Formula  Symmetry  Method  Static dielectric constant
FeTi₂O₅  Cmcm  r2SCAN+U and HSE06  22.8
Ba₃Sc₂MoO₉  P3̄m1  r2SCAN meta-GGA  38.2